Cu$_{2}$SiH$_{2}$S$_{4}$ (Fmm2, orthorhombic) was studied in HSEsol, where its formation energy equals -0.5 eV/atom.
Within r2SCAN+rVV10, BaCu6Si2 (P4/mmm) is found to have a density of 6.50 g/cm³, an energy above competing phases of 84 meV/atom, a cohesive energy of 4.20 eV/atom and a states at Fermi level of 0.40 per eV per atom.
Within r2SCAN+U, Co(BF4)F (C2/c) is found to have a net magnetic moment of 0.0 μB/atom.
Ta3As2Te2 (R3m) was studied in r2SCAN+rVV10, where its volume equals 21 Å³/atom.
Na$_{2}$Li$_{3}$AuS$_{3}$ (Cccm, orthorhombic) was studied in DD-r2SCANH with spin-orbit coupling, where its excess of the least direct gap over the band gap by DD-r2SCANH equals 0.00 eV.
Within r²SCAN, Co$_{3}$Si$_{4}$O$_{12}$ (C2/m, monoclinic) is found to have a formation energy of -2.3 eV/atom.
Within r2SCAN+D4, Sb$_{4}$H$_{3}$Cl$_{9}$ (Pm, monoclinic) is found to have a formation energy of -0.7 eV/atom.
Within GGA-PBE, HfRu2Be3 (P6/mmm) is found to have a bulk modulus of 173 GPa.
Within r2SCAN+U, Ca$_{3}$ZnCoO$_{6}$ (R$\bar{3}$c, rhombohedral) is found to have a density of 4.53 g/cm³ and an energy above competing phases of 3 meV/atom.
Within r2SCAN+U, CeCoPa$_{2}$O$_{8}$ (I4/mmm, tetragonal) is found to have a net magnetic moment of 0.0 μB/atom.
Within self-consistent phonons (a learned potential corrected by PBEsol, on DFT's structure as the potential relaxed it when warm), KAu3S2 (R-3m) (temperature: 300) is found to have a lowest static frequency in the superlattice at 300 K by SCPH in a potential corrected to PBEsol of 8 cm⁻¹, a static frequency of the softest mode that doubles the cell at 300 K by SCPH in a potential corrected to PBEsol of 8 cm⁻¹, a static frequency of the lowest optical mode at Γ at 300 K by SCPH in a potential corrected to PBEsol of 11 cm⁻¹, a static frequency of the lowest optical mode at Γ, if it's polar, at 300 K by SCPH in a potential corrected to PBEsol of 11 cm⁻¹, an anharmonicity σ, with zero-point motion, at 300 K by SCPH in a potential corrected to PBEsol of 0.27 and a vibrational free energy at 300 K by SCPH in a potential corrected to PBEsol of -58.2 meV per atom.
GdPd$_{2}$Au$_{2}$ (C2/m, monoclinic) was studied in r²SCAN, where its mass that the first step takes up as N2 equals 1.0 %.
Zn5(ClO4)(NO3)9 (P1) was studied in r2SCAN+rVV10, where its bulk modulus equals 19 GPa.
Within r²SCAN, Mg2InO2(BO3) (Cmc21) is found to have a density of 4.57 g/cm³, an energy above competing phases of 62 meV/atom and a cohesive energy of 5.46 eV/atom.
CaBiO$_{2}$I (Cmcm, orthorhombic) was studied in G0W0 from r2SCAN (with r2SCAN's spin-orbit coupling added), where its calculated least direct gap by G0W0 with spin-orbit coupling equals 4.62 eV and its calculated excess of the least direct gap over the band gap by G0W0 with spin-orbit coupling equals 0.39 eV.
CoMnF$_{4}$ (Cmmm, orthorhombic) was studied in r2SCAN+U, where its largest atomic moment equals 4.26 μB, its magnetisation equals 0.31 T and its lead of parallel spins over the best other order equals -23 meV per magnetic atom.
Within HSE, CsPb$_{2}$F$_{5}$ (P$\bar{3}$m1, trigonal) is found to have a calculated band gap of 5.0 eV.
VC (P6$_{3}$/mmc, hexagonal) was studied in GGA-PBE, where its bulk modulus equals 304 GPa.
Ca8Ni (P-6m2) was studied in r²SCAN, where its net magnetic moment equals 0.0 μB/atom.
Li$_{2}$NiSnO$_{4}$ (P2/m, monoclinic) was studied in r2SCAN+U, where its formation energy equals -1.9 eV/atom.
Within GGA-PBE, Cs$_{2}$NaMn$_{3}$F$_{12}$ (C2/m, monoclinic) is found to have a largest atomic moment of 3.14 μB, a magnetisation of 0.43 T and a lead of parallel spins over the best other order of 5 meV per magnetic atom.
Ni$_{2}$Mn$_{3}$V$_{3}$O$_{12}$ (P1, triclinic) was studied in r2SCAN+rVV10, where its calculated band gap equals 0.0 eV.
Within r2SCAN+U, GaCr(BO$_{3}$)$_{2}$ (R$\bar{3}$, rhombohedral) is found to have a volume of 9 Å³/atom.
Within DD-RSH-CAM with spin-orbit coupling, Ag$_{3}$BiCl$_{6}$ (R$\bar{3}$, rhombohedral) is found to have a calculated band gap of 3.9 eV.